First-principles data

R-Nb2O5 (C2/m) was studied in rVV10, where its d_avg (Nb site to first-shell neighbours) equals 1.964 Å.